{"formula": "Ga₂AlP₃", "sg": "Cm, No. 8", "case": "V_P⁰ (site 4 of 6), 36-atom cell, from the pure elements", "xc": "HSE", "remark": "doubtful: it includes the strain energy of another functional's geometry", "E_form [eV]": 4.3}